Computed values

Task: estimate the r2SCAN+rVV10 result for tetragonal Pb₂ThXeO₄ (space group P4/mmm).
Answer: atomic volume 22.5 Å³/atom

Task: estimate the HSE06 hybrid DFT result for tetragonal Sr₂OTe (space group P4/nmm).
Answer: calculated band gap 2.84 eV

Task: estimate the HSE06 hybrid DFT result for cubic TlAgSe (space group P2₁3).
Answer: calculated band gap 1.64 eV

Task: estimate the r2SCAN+rVV10 result for triclinic V₅F₁₂ (space group P1̄).
Answer: magnetic moment per atom 0.76 Bohr magnetons per atom

Task: estimate the DFT (PBEsol) result for monoclinic Li₂AlCrO₄ (space group P2/c).
Answer: bandwidth W of the frontier d manifold 1.16 eV, largest hopping integral in the frontier d bands 0.377 eV and spread of the on-site energies of the frontier d orbitals 0.08 eV

Task: estimate the r2SCAN meta-GGA result for tetragonal KIr₄As₃ (space group P4/mmm).
Answer: ρ 11.18 g/cm³, signed distance to the hull of all other phases (positive above) 150 meV per atom, cohesive energy per atom 5.04 eV/atom and N(E_F) 0.55 per eV per atom

Task: estimate the HSE06 hybrid DFT result for CsFeF3 (space group C2/c).
Answer: band gap narrowing due to parallel spin alignment (HSE06) 0.02 eV and E_g (HSE06, FM) 3.45 eV

Q: What does r2SCAN meta-GGA give for rhombohedral SmThN₂ (space group R3̄m) (remark: 4f moments left out)?
A: The magnetic moment per atom is 0.00 Bohr magnetons per atom.